Calculations on CH2CCHC(CH2)O adsorbed on Mo(111) with rev-vdW-DF2 yield a minimum adsorbate–surface C–Mo distance of 2.21 angstrom, a minimum adsorbate–surface O–Mo distance of 2.12 angstrom, a d_max(C-C) within the adsorbate of 1.46 angstrom and a C-O bond length of the adsorbed species of 1.36 angstrom. With RPBE on r2SCAN+rVV10 geometries, we obtain for single Fe atom on freestanding 1T-PtS₂ monolayer with two S vacancies at nearest sites on opposite faces (remark: the same calculation in r2SCAN+rVV10 missed its lab check; the empty opening is metastable; a lower state that displaces an atom of the sheet isn't counted) an adsorption energy at the most stable site, relative to the isolated atom (positive = bound) of 3.45 eV and an energy at the most stable site relative to an adatom on the pristine sheet of -1.79 eV. Calculations on the V_Si–C_Si complex in α-quartz silicon dioxide (P3₂21, no. 154) (charge -3, spin 1/2, about C1 symmetry, nucleus: O with 1 Si at 1.58 Å, 2.26 Å from the atom with the most spin) with r2SCAN on HSE06 geometries (remark: HSE06, which gave the structure, may spread the hole too far) yield a ¹⁷O C_Q of -5.64 MHz and a Voronoi spin population of the atom of 0.363 electrons. Calculations on an O atom (bonded to 3 In and 1 Ga; 2.42 Å from the defect) at interstitial H (charge -1; as H on metal; nearest metals In at 1.7 Å, Ga at 2.4 Å, In at 2.6 Å, In at 3.1 Å and In at 3.2 Å) in InGaZnO₄ in the amorphous phase with HSE06 on r2SCAN geometries (remark: such values missed their lab check; a learned potential made the glass; usually not the lowest form at this charge; the sign means little, as η is near 1) yield a ¹⁷O quadrupolar coupling constant C_Q of 3.14 MHz. Calculations on a Taᵢ center in m-hafnium dioxide (M_tot = 0 μ_B at q = +5, M_tot = 1 μ_B at q = +4) with r2SCAN (remark: the same atoms are lower as another defect; an unsure charge correction; the host also self-traps holes; such energies were too low in their lab check) yield a vertical transition energy for radiative hole capture, initial charge state +4 of 0.63 eV and a vertical photoionisation energy for hole release from charge state +5 of 2.40 eV. With HISS, we obtain for an Ir_Ga center in GaN (gallium(III) nitride) (M_tot = 0 μ_B at q = +2, M_tot = 1 μ_B at q = +1) (remark: such values missed their lab check) an E_em for electron capture at q = +2 (vertical, if radiative) of 1.77 eV, a vertical photoionization energy for electron emission from charge state +1 of 3.19 eV, a vertical transition energy for radiative hole capture, initial charge state +1 of 0.87 eV and a vertical photoionisation energy for hole release from charge state +2 of 2.29 eV. Calculations on the gas-phase fragmentation of precursor ion AlH₃(NH₃)⁺ to product ion AlH₃⁺ and neutral NH₃ with ωB97M-V//ωB97X-D3(BJ) (remark: not checked against measurements) yield a 0 K dissociation energy of 2.58 eV. Calculations on H_i at the (101) twin boundary in TiSi₂ (C54) (solute loading 2.49 atoms nm⁻², a the shortest axis, c the longest) with LAK + Landauer transport (remark: the same calculation in r2SCAN missed its lab check on pure metals' clean boundaries; the solute hardly binds there; the solute's site lies off the boundary plane; may not be converged) yield a solute-induced increase in specific grain boundary resistance of 0.213 fΩ m², a resistance-area product of 1.18 fΩ m², a R̄ of 43.3 % and a specific Landauer conductance (per unit area) of 0.3673 ×10¹⁵ S/m².